Computed values

formula & symmetry & system & functional & result \\
\hline
AgBiP2S6 & C2 & - & HSE06 hybrid DFT & ΔE_f -0.32 eV atom⁻¹ \\
LiHg2InTe4 & I-42m & - & r2SCAN+rVV10 & magnetic moment per atom 0.00 μB/atom \\
Li9MgB9 & P-6m2 & - & r2SCAN meta-GGA & electron-phonon resistivity at 300 K 11.3 micro-ohm cm \\
Hg2SeCl2 & I-4m2 & - & r2SCAN meta-GGA & magnetic moment per atom 0.00 μB/atom \\
SrPt & Cmcm & - & r2SCAN+rVV10 & ΔE_f -0.82 eV atom⁻¹ \\
TiAl3-type Pd3In & - & - & r2SCAN meta-GGA & ΔE_f -0.50 eV atom⁻¹ \\
Mn2Co3B4 & Immm & - & a learned potential, Reuss's bound at 300 K, on a structure that the potential relaxed and DFT didn't & bulk modulus in the Reuss approximation at room temperature computed with a machine-learned force field 178.1 GPa \\
TlCoTe2 & P-3m1 & - & r2SCAN+rVV10 & atomic volume 25.1 Å^3/atom \\
alpha-Cs3Sb2Cl9 & P-3m1 & - & r2SCAN+rVV10 & theoretical E_P at the smallest direct gap 2.15 eV \\
Tl4ZrS4 & P21/c & - & r2SCAN+rVV10 & calculated density 6.65 g/cc; formation energy ΔE_cp relative to the most competing phases 80 meV per atom; E_coh 3.95 eV atom⁻¹ \\
BaPt2Zn3In6 & P6/mmm & - & DFT (PBEsol) & phonon-limited resistivity along the most conductive direction at room temperature 17.57 micro-ohm cm; electrical resistivity anisotropy ratio (max/min) 1.57; electron-phonon resistivity at 77 K in the Ziman approximation 4.93 micro-ohm cm; relative temperature coefficient of the electron-phonon resistivity, d(ln ρ)/dT, at room temperature 0.344 % per K; electron mean free time in the Drude model at room temperature 14.5 fs; plasma frequency (PBEsol) 3.82 eV \\
LiYCSe & C2/m & - & rev-vdW-DF2 & ΔE_f -1.12 eV atom⁻¹ \\
CsAc2CuS4 & Cmcm & - & HSE06 hybrid DFT & theoretical E_g 2.23 eV \\
Ir2AlGe2 & P-3m1 & - & DFT (PBEsol) & magnetic moment per atom 0.00 μB/atom \\
PbTeO3 & R3m & - & HSE06 hybrid DFT & theoretical E_g 2.76 eV \\
KIn4Cl5 & I-4 & - & r2SCAN+rVV10 & calculated density 3.88 g/cc; formation energy ΔE_cp relative to the most competing phases 40 meV per atom; E_coh 3.05 eV atom⁻¹ \\
TlTaBr8 & P-1 & - & r2SCAN+rVV10 & magnetic moment per atom 0.00 μB/atom \\
V-phase Sc2AlSi2 & - & - & PBEsol, fully quasi-harmonic & mean linear thermal expansion coefficient at room temperature (full QHA, PBEsol) 11.0 ppm/°C \\
KZnPS4 & I-4 & - & r2SCAN+rVV10 & atomic volume 23.5 Å^3/atom \\
Cs5Ag2Cl4 & I4/mmm & - & vdW-DF3-opt2 & atomic volume 33.0 Å^3/atom \\
Pt4SiH & P4mm & element: H, at: M & a learned potential, harmonic, on a structure that the potential relaxed and DFT didn't & minimum optical mode frequency at Γ from a machine-learning force field (MLFF, imaginary modes negative) 67 1/cm; MLIP highest zone-center phonon frequency without the non-analytical correction 656 1/cm; lowest phonon frequency at cell-doubling wavevectors from a machine-learning potential (negative if imaginary) -17 1/cm; largest imaginary phonon frequency from a machine-learning potential (given as negative, 0 if none) -17 1/cm; MLIP maximum phonon frequency 659 1/cm; lowest phonon frequency at the M point from a machine-learning potential (negative if imaginary) 16 1/cm \\
LaMgGeH & P-6m2 & - & HSE06 hybrid DFT & magnetic moment per atom 0.00 μB/atom \\
Sn2(BO3)I & P321 & - & HSE06 hybrid DFT & theoretical smallest direct gap 3.15 eV \\
RbBaNiH6 & F-43m & - & r2SCAN meta-GGA & magnetic moment per atom 0.00 μB/atom \\